With r2SCAN, we obtain for Hf5Si3 (space group P63/mcm, No. 193) (on the lattice of Ti5Si3) a R(589 nm) of 50.78 %, a n at 589 nm of 3.921, an optical constant k at λ = 589 nm of 2.766, a n at 193 nm of 2.217 and an optical constant k at λ = 193 nm of 1.920.
Calculations on TlGeP (space group P3m1, No. 156) with LDA yield a R(589 nm) of 42.67 %, a n at 589 nm of 3.683, an optical constant k at λ = 589 nm of 1.941, a n at 193 nm of 0.942 and an optical constant k at λ = 193 nm of 2.397.
With PBEsol, we obtain for Sr2RuAlSe6 (space group Fm-3m, No. 225) a R(589 nm) of 41.78 %, a n at 589 nm of 1.962, an optical constant k at λ = 589 nm of 2.170, a n at 193 nm of 1.656 and an optical constant k at λ = 193 nm of 1.653.
With BEEF-vdW, we obtain for WC (space group F-43m, No. 216) a R(589 nm) of 55.32 %, a n at 589 nm of 3.589, an optical constant k at λ = 589 nm of 3.327, a n at 193 nm of 1.448 and an optical constant k at λ = 193 nm of 2.074.
Calculations on CeNiSi (space group P63/mmc, No. 194) with r2SCAN (remark: doubtful: differences from other cells or methods may come from unequal k-meshes, smearings or other settings) yield a R(589 nm) of 56.98 %, a n at 589 nm of 2.802 and an optical constant k at λ = 589 nm of 3.405.
With r2SCAN+rVV10, we obtain for Ga2B2N3As (space group P3m1, No. 156) (at 4 GPa) a R(589 nm) of 68.78 %, a n at 589 nm of 0.874, an optical constant k at λ = 589 nm of 2.773, a n at 193 nm of 1.339 and an optical constant k at λ = 193 nm of 1.815.
Calculations on In2Ga2NSb3 (space group P4mm, No. 99) with PBEsol (remark: doubtful: the cells may differ in a second way, such as a distortion that only some of them made, so their differences needn't come from the stated change) yield a R(589 nm) of 68.30 %, a n at 589 nm of 2.346, an optical constant k at λ = 589 nm of 4.290, a n at 193 nm of 0.764 and an optical constant k at λ = 193 nm of 2.136.
Calculations on V5Cr3 (space group P4/mmm, No. 123) (+2% uniaxial strain along [110], other dimensions held) with PBEsol yield a R(589 nm) of 60.59 %, a n at 589 nm of 4.077, an optical constant k at λ = 589 nm of 3.950, a n at 193 nm of 0.719 and an optical constant k at λ = 193 nm of 2.135.
Calculations on ZrTa2Al4 (space group I4/mmm, No. 139) with rSCAN yield a R(589 nm) of 51.90 %, a n at 589 nm of 3.487, an optical constant k at λ = 589 nm of 2.977, a n at 193 nm of 1.916 and an optical constant k at λ = 193 nm of 2.678.
Calculations on TiAu3 (space group Pmmn, No. 59) with EV93 yield a R(589 nm) of 45.72 %, a n at 589 nm of 3.239, an optical constant k at λ = 589 nm of 2.429, a n at 193 nm of 1.116 and an optical constant k at λ = 193 nm of 1.948.
With PBEsol, we obtain for Zr4NbGa3 (space group I4/mmm) a R(589 nm) of 61.88 %, a n at 589 nm of 4.296, an optical constant k at λ = 589 nm of 4.127, a n at 193 nm of 1.189 and an optical constant k at λ = 193 nm of 2.289.
Calculations on cubic perovskite KNbO3 (+2% uniaxial strain along [001]) with HSE06+BSE yield a R(589 nm) of 20.59 % and a n at 589 nm of 2.661. As measured, unstrained KNbO3 (Amm2) has a refractive index of 2.33 (at 633 nm).
Calculations on ScPt2Cu (space group P4/mmm, No. 123) (on the lattice of ScPt2Hg) with PBEsol yield a R(589 nm) of 63.11 %, a n at 589 nm of 3.332, an optical constant k at λ = 589 nm of 4.167, a n at 193 nm of 1.016 and an optical constant k at λ = 193 nm of 1.796.
With PBEsol, we obtain for WO2 (space group Pbcn, No. 60) a R(589 nm) of 26.65 %, a n at 589 nm of 2.458, an optical constant k at λ = 589 nm of 1.203, a n at 193 nm of 1.883 and an optical constant k at λ = 193 nm of 1.080.
Calculations on ZnLuAlSe4 (space group I-4, No. 82) (at 1 GPa) with HSE06+BSE yield a R(589 nm) of 25.59 % and a n at 589 nm of 3.047.
Calculations on Na2Cd2GeSn (space group P-6m2, No. 187) with PBEsol yield a R(589 nm) of 54.91 %, a n at 589 nm of 3.511, an optical constant k at λ = 589 nm of 3.286, a n at 193 nm of 0.473 and an optical constant k at λ = 193 nm of 1.641.